First-principles data

When the titanium ruthenium oxide TiRuO3 (R3c, #161) is calculated with DFT (r2SCAN), the density is 6.367 g/cm³, the mean distance to the nearest neighbour is 1.962 Å, the lattice constant a is 4.880 Å, the lattice constant c is 14.94 Å and the mean distance from the Ru site to its 6 nearest neighbours is 2.068 Å.
We ran r2SCAN+D3(BJ) on GaCuSTe (R3m, #160) and found that its density is 5.766 g/cm³, its mean distance to the nearest neighbour is 2.411 Å, its lattice constant a is 3.929 Å, its lattice constant c is 18.93 Å and its mean distance from the Cu site to its 4 nearest neighbours is 2.338 Å.